Simulation summary

A neutral lead antisite on the germanium site (Pb$_{\mathrm{Ge}}$) (next to 4 Si) in Ge5 Pb1 Si4 (I-4, tetragonal) (30 atoms per supercell) was studied in B3LYP, where its calculated widest band gap in the vicinity of the Fermi level equals 1.425 eV and its calculated gap between the highest occupied and lowest unoccupied levels equals 1.425 eV.
As2 In3 N1 (I-4m2, tetragonal) was studied in PBEsol, where its calculated bandgap energy equals 0.00 eV.
Ga1 In1 O3(0001) surface (R-3, rhombohedral) (14.1 Å thick layer) was studied in LDA, where its VBM depth below vacuum equals 6.65 eV.
Within PBE, bcc Fe(1 1 0) surface (13.8 Å thick layer) is found to have an average DOS within approximately ±0.2 eV of the Fermi level of 1.004 states/eV per atom, a spin polarization near E$_F$ of 20.56 % and a maximum site-projected spin moment of 2.609 Bohr magnetons.